First-principles data

Calculations on a substitutional Cd impurity at the Si site in low quartz (O2Si) (q = -2) with r²SCAN yield an O Bader charge averaged over 4 atoms located 2.1 Å from the center of the defect of -1.50 e, a Si Bader charge averaged over 4 atoms located 3.2 Å from the center of the defect of 3.20 e, a Bader charge of one O atom 3.4 Å from the defect center of -1.62 e, an O Bader charge averaged over 4 atoms located 3.5 Å from the center of the defect of -1.62 e, a Bader charge of one O atom 3.6 Å from the defect center of -1.62 e and a Bader charge of one O atom 4.0 Å from the defect center of -1.61 e.